First-principles data

Q: What does DFT-LDA give for ordered MoS0.25Se1.75 (Pm) (remark: doubtful)?
A: The effective mass of electrons is 0.63 m_e.

Task: estimate the r²SCAN result for lanarkite-type MoO5Pb2.
Answer: effective mass of electrons 1.05 m_e

Q: What does GGA-PBEsol give for N8PbSi5 (R-3m)?
A: The effective mass of electrons is 0.29 m_e.

Q: What does GGA-PBEsol give for AgCl6Cs2Y (Fm-3m) (lattice fixed to that of Cs2NaYCl6)?
A: The effective mass of electrons is 0.37 m_e.

Task: estimate the GGA-PBE result for GaN6Sc2Y3 (P3m1).
Answer: effective mass of electrons 0.29 m_e

Q: What does DFT-LDA give for Al2As3Ga4P3 (P3m1) (uniaxially strained by -0.5% along [11-20])?
A: The effective mass of electrons is 0.11 m_e.

Task: estimate the r²SCAN+rVV10 result for ordered CaCl0.4Br1.6 (P4/n).
Answer: effective mass of electrons 1.01 m_e

Task: estimate the GGA-PBEsol result for Al2GaInP4 (Pm).
Answer: effective mass of electrons 0.26 m_e

Q: What does GGA-PBE give for O6Sr2TiZr (P4/mmm) (lattice fixed to that of Sr2HfZrO6) (remark: doubtful)?
A: The effective mass of electrons is 0.74 m_e.

Task: estimate the DFT-LDA result for As2Cu3K3 (R-3m) ((0001) in-plane biaxial strain of +1.5%) (remark: doubtful).
Answer: effective mass of electrons 0.33 m_e

Q: What does GGA-PBE give for ordered Mg0.5Zn0.5O (Pm) (under biaxial strain of +2% in the (010) plane, other dimensions fixed)?
A: The effective mass of electrons is 0.25 m_e.

Task: estimate the DFT-LDA result for Al2N5Sc2Y (Imm2).
Answer: effective mass of electrons 0.28 m_e

Q: What does GGA-PBEsol give for Ca4GeN4 (P21/c) ((010) in-plane biaxial strain of +3%)?
A: The effective mass of electrons is 0.32 m_e.

Q: What does rev-vdW-DF2 give for WMoS2Se2 (Pm) (+1.5% biaxial strain in the (001) plane) (remark: doubtful)?
A: The effective mass of electrons is 0.66 m_e.

Task: estimate the GGA-PBEsol result for NaI (Pm-3m).
Answer: effective mass of electrons 0.24 m_e

Task: estimate the GGA-PBEsol result for Cd3SSeTe (Imm2).
Answer: effective mass of electrons 0.06 m_e

Task: estimate the rev-vdW-DF2 result for B6N5P (P-6m2).
Answer: effective mass of electrons 0.09 m_e

Task: estimate the PBE+D3(BJ) result for Ge3N4O2Si (P1) (uniaxially strained by -0.8% along [010]).
Answer: effective mass of electrons 0.39 m_e

Q: What does rev-vdW-DF2 give for PbMgSSe (P-6m2) (on the lattice of PbCdSSe)?
A: The effective mass of electrons is 0.41 m_e.

Task: estimate the DFT-LDA result for BLiS2 (P3m1) (uniaxially strained by +2% along [0001]).
Answer: effective mass of electrons 0.39 m_e

Task: estimate the GGA-PBE result for Pb6SSe2Te3 (C2) ((100) in-plane biaxial strain of +2.4%).
Answer: effective mass of electrons 0.17 m_e

Task: estimate the PBE+D3(BJ) result for MoS7SeW3 (P3m1).
Answer: effective mass of electrons 0.59 m_e

Q: What does rev-vdW-DF2 give for AsI3 (R-3) (uniaxially strained by +0.8% along [1-100])?
A: The effective mass of electrons is 0.47 m_e.

Q: What does GGA-PBE give for a 2D sheet of In6SSe5 (+1% in-plane biaxial strain)?
A: The effective mass of electrons is 0.19 m_e.